Computed values

| Formula | Space group | Case | Theory | Remark | Result |
|---|---|---|---|---|---|
| D019 WIr3 (20-21) | P6_3/mmc | - | r2SCAN | - | work function Φ 5.24 eV |
| Na6Au2Zn | R-3m | - | r2SCAN | - | K0 22 GPa |
| Sc2SeS2 | Fddd | - | r2SCAN+rVV10 | - | rigidity modulus 41 GPa; E 100 GPa |
| LiZn2InS4 | I-42m | - | r2SCAN+rVV10 | - | maximum directional lattice thermal conductivity at room temperature from the Boltzmann transport equation with r2SCAN 13.16 W/(m·K) |
| Fe13Pt3 | Pm-3m | - | r2SCAN | - | total magnetic moment per atom 2.44 μ_B/atom |
| Fe5Ir7 | Cmmm | - | r2SCAN | - | formation enthalpy -0.06 eV per atom |
| Ti2VC3 | P-3m1 | spin-orbit: if heavy | r2SCAN | - | r2SCAN square-wire resistivity ρ (w = 8 nm, T = 300 K, any SOC correction included) 46.6 μΩ-cm |
| Sc3TaN4 | R-3m | - | r2SCAN | - | mean atomic volume 11.1 Å³/atom |
| orthorhombic Ni3(AsO4)2 | - | temperature: 300, grain: 50 | PBEsol | without scattering by spins | κL in the highest-conductivity direction (BTE, PBEsol, 300 K) 15.59 W/(m·K); average κL at room temperature without isotope scattering (PBEsol, phonon BTE) 13.93 W/(m·K); PBEsol lattice thermal conductivity κa at room temperature from the Peierls–Boltzmann equation 14.25 W/(m·K); κL along b at room temperature (BTE, PBEsol) 11.62 W/(m·K); κL along the c axis at room temperature from the phonon BTE with PBEsol 15.59 W/(m·K) |
| stannite Ag2ZnSnS4 | - | temperature: 300 | HSE06 | - | lattice thermal conductivity along the most conductive direction at room temperature from the Boltzmann transport equation with HSE06 2.30 W/(m·K); orientation-averaged phonon thermal conductivity at room temperature excluding phonon-isotope scattering (BTE with the HSE06 hybrid functional) 2.11 W/(m·K); fractional four-phonon scattering rate Γ4/Γ_tot of heat-carrying phonons at room temperature from the HSE06 Boltzmann transport equation (BTE) 29.1 %; HSE06 BTE mean free path Λ50 at 50% thermal conductivity accumulation at room temperature 25.2 nm; HSE06 lattice thermal conductivity in the a direction at room temperature from the phonon BTE 2.30 W/(m·K); HSE06 phonon thermal conductivity in the b direction at room temperature from Boltzmann transport theory 2.30 W/(m·K) |
| bixbyite In2O3 | - | - | r2SCANh | - | total magnetic moment per atom 0.00 μ_B/atom |
| ThNiSi2 | Cmcm | - | r2SCAN | - | crystal density 8.32 g/cm3; decomposition energy (negative if stable) -45 meV per atom; energy of cohesion 5.83 eV per atom; electronic DOS g(EF) 0.38 per eV per atom |
| NdMgCu4 | F-43m | - | r2SCAN | - | K0 95 GPa |
| calcite-type AlBO3 | - | - | r2SCAN0, of the electrons alone, at long wavelengths | - | birefringence 0.067; index of refraction 1.705 |
| As2Te2Se | R-3m | - | r2SCAN's bands fitted to HSE06's (with spin-orbit coupling) | - | SOC-included HSE06 gap of the input bands 0.64 eV |
| BaAu3Cd2 (100) | Pnma | - | r2SCAN | - | work function Φ 3.50 eV |
| AlGeO3 | P-31m | - | r2SCANh | - | total magnetic moment per atom 0.00 μ_B/atom |
| LaAuSn | P6_3mc | - | r2SCAN+rVV10 | - | rigidity modulus 39 GPa; E 101 GPa |
| Ba3LaO4 (01-15) | R-3m | - | r2SCAN+rVV10 | - | specific surface energy 0.66 J/m2 |
| V3O7 | I4/mmm | - | r2SCAN | - | spectral width of the transparent region above the lowest plasmon frequency 0.03 eV; photon-energy span of the hyperbolic band 0.64 eV; chroma C* 9; lightness index L* 52; a* (redness/greenness) -4; b* -8 |
| low-temperature Mn4Al11 (10-2) | - | - | r2SCAN | - | work function Φ 4.19 eV |
| Ca3Al3N5 | P-1 | - | HSE06 | - | theoretical band gap 3.82 eV |
| Na3InO3 | P2_1/c | - | r2SCAN | - | total (electronic + ionic) dielectric constant 8.2 |
| Zn3BeTe4 | I-42m | temperature: 900, bands: hse06, carriers: holes, doping: 19 | r2SCAN's bands fitted to HSE06's (with spin-orbit coupling) | - | SOC-included HSE06 gap of the input bands 2.49 eV |